formula; space group; theory; remark; result; lab value
monoclinic SrWN3; P2_1/c, no. 14; HSE06 hybrid DFT; -; computed least direct gap 2.43 eV; -
pyrochlore scandium pyrosilicate; Fd-3m, no. 227; HSE06 hybrid DFT; -; "computed least direct gap 5.79 eV; density 4.30 g/cm³; energy above competing phases 86 meV/atom"; density = 4.28 g/cm³ (pyrochlore)
rhombohedral BaRh2Cu; R3m, no. 160; r2SCAN meta-GGA; the magnetic order is undecided; "largest atomic moment 0.50 μB; magnetisation 0.00 T; size of the spin polarisation at Fermi level 0.00 %; lead of parallel spins over the best other order -1 meV per magnetic atom"; -
hexagonal ScAlCO; P6_3mc, no. 186; HSE06 hybrid DFT; -; "bulk modulus in HSE06 187 GPa; shear modulus in HSE06 130 GPa; Young's modulus in HSE06 317 GPa"; -
tetragonal MnFe2Co3; P4/mmm, no. 123; r2SCAN meta-GGA; -; formation energy -0.23 eV per atom; -
orthorhombic barium hydroxide bromide (Ba(OH)Br); Pnma, no. 62; r2SCAN meta-GGA; -; formation energy -2.21 eV per atom; -
orthorhombic Sr(OH)2·H2O; Pmc2_1, no. 26; HSE06 hybrid DFT; -; computed least direct gap 6.36 eV; -
monoclinic zinc pyroarsenate (Zn2As2O7); C2/m, no. 12; r2SCAN meta-GGA; -; magnetic moment 0.00 μB per atom; -
tetragonal Mn5SiB2; I4/mcm, no. 140; r2SCAN meta-GGA; -; "shear modulus 135 GPa; Young's modulus 318 GPa"; -
orthorhombic Li4Sr3P4; Immm, no. 71; r²SCAN+rVV10; -; computed band gap 0.39 eV; -
orthorhombic strontium zirconium oxide; Pnma, no. 62; G0W0 with spin-orbit coupling; -; computed band gap 5.92 eV; -
orthorhombic RbGe3As3; Pnma, no. 62; r²SCAN+rVV10; -; bulk modulus 24 GPa; -